DFT results

| formula | symmetry | system | functional | result |
|---|---|---|---|---|
| InTe3Y4 (0 1 0) surface | Cmmm, orthorhombic | - | the study of adsorption in BEEF-vdW (on RPBE's structures) | BEEF-vdW ensemble spread of the H* binding energy 0.09 eV |
| L12 AlZr3 (1 1 1) surface | - | slab: large | the study of adsorption in BEEF-vdW (on RPBE's structures) | BEEF-vdW ensemble spread of the H* binding energy 0.08 eV |
| C3Ti5V (0 0 1) surface | C2/m, monoclinic | slab: large | the study of adsorption in BEEF-vdW (on RPBE's structures) | BEEF-vdW ensemble spread of the H* binding energy 0.09 eV |
| GdNi2Sn (1 1 0) surface | Fm-3m, cubic | slab: large | the study of adsorption in BEEF-vdW (on RPBE's structures) | BEEF-vdW ensemble spread of the H* binding energy 0.08 eV |
| Ag4In3Na2 (0001) surface | P-3m1, trigonal | - | the study of adsorption in BEEF-vdW (on RPBE's structures) | BEEF-vdW ensemble spread of the H* binding energy 0.12 eV; BEEF-vdW ensemble spread of the Cl* binding energy 0.21 eV; σ_BEEF-vdW(ΔE_ads(H) − ΔE_ads(Cl)) 0.26 eV |
| SeZr2 (1 0 0) surface | Pnnm, orthorhombic | - | the study of adsorption in BEEF-vdW (on RPBE's structures) | BEEF-vdW ensemble spread of the H* binding energy 0.07 eV |
| FeB-type zirconium monogermanide (2 1 0) surface | - | - | the study of adsorption in BEEF-vdW (on RPBE's structures) | BEEF-vdW ensemble spread of the H* binding energy 0.06 eV |
| Nb5Se4 (1 1 0) surface | I4/m, tetragonal | - | the study of adsorption in BEEF-vdW (on RPBE's structures) | BEEF-vdW ensemble spread of the H* binding energy 0.11 eV; BEEF-vdW ensemble spread of the N* binding energy 0.23 eV; σ_BEEF-vdW(ΔE_ads(H) − ΔE_ads(N)) 0.24 eV |